DFT results

* unsupported c-ZrO2(111) film (P-43m, 5 cation layers), with 2 adsorbed H2O per face in a 45 Å² surface unit cell: r2SCAN+rVV10 (remark: not checked against measurements; the film left that phase as it relaxed, and what it became depends on the search; sensitive to the arrangement of H) mean bond length of OH bound to 3 cations (at the face with the lower vacuum level) 2.42 Å, mean Bader charge of OH bound to 3 cations (at the face with the lower vacuum level) -0.72 e, mean bond length of H2O bound to 1 cation (at the face with the lower vacuum level) 2.32 Å, mean Bader charge of H2O bound to 1 cation (at the face with the lower vacuum level) 0.01 e
* t-HfO2 (112) slab in vacuum (P42/nmc, 8 cation layers), reference cell for hkl: 3.6 × 3.6 × 5.2 Å, adsorbate loading per face: 3 H2O per 36 Å²: r2SCAN+rVV10 (remark: not checked against measurements; it may have no barrier to the lower form; only metastable) mean bond length of OH bound to 3 cations (at the surface) 2.32 Å, mean Bader charge of OH bound to 3 cations (at the surface) -0.70 e, mean Bader charge of H2O bound to no cations (at the surface) -0.01 e
* vacuum-separated Hf0.5Zr0.5O2 (110) slab containing 8 cation layers and constructed from the monoclinic structure (space group P21/c), alternating Hf and Zr planes, 3 H2O adsorbed per 38 Å² cell on each surface: r2SCAN+rVV10 (remark: not checked against measurements; sensitive to the arrangement of H) mean bond length of OH bound to 3 cations (at the face with the higher vacuum level) 2.27 Å, mean Bader charge of OH bound to 3 cations (at the face with the higher vacuum level) -0.69 e, mean bond length of H2O bound to 1 cation (at the face with the higher vacuum level) 2.21 Å, mean Bader charge of H2O bound to 1 cation (at the face with the higher vacuum level) -0.02 e
* free-standing (0001) film of 4 cation layers cut from hexagonal (P-3m1) La2O3, Miller indices referred to a 3.9 × 3.9 × 6.1 Å cell, 2×2 surface cell, 5 H2O adsorbed per 53 Å² cell on each surface: r2SCAN+rVV10 (remark: not checked against measurements; the film left that phase as it relaxed, and what it became depends on the search; the phase may yet survive in DFT) mean bond length of OH bound to 3 cations (inside the film) 2.58 Å, mean Bader charge of OH bound to 3 cations (inside the film) -0.79 e, mean bond length of OH bound to 4 cations (inside the film) 2.69 Å, mean Bader charge of OH bound to 4 cations (inside the film) -0.79 e